Crystal & System & Theory & Remark & Bader partial charge on the reacting C atom in the transition-state structure [e] & Bader partial charge on the reacting H atom in the transition-state structure [e] \\
\hline
clean Ru(0001) & reaction tBuCOOH → C5H9O2* + H* (by C-H scission; tBuCOOH = pivalic acid), 1.01 nm² surface unit cell & r2SCAN+rVV10 & - & -0.18 & -0.04 \\
bare W(110) & reaction Ru(EtCp)2 → C14H17Ru* + H* (by C-H scission; Ru(EtCp)2 = bis(ethylcyclopentadienyl)ruthenium) at a full inhibitor layer of pyridine (bound by pyridine → C5H4N* + ½ H2; 4.7 per nm²), less one molecule per cell,, 1.48 nm² cell & r2SCAN+rVV10 & the inhibitors move aside, over an unknown barrier & -0.26 & -0.16 \\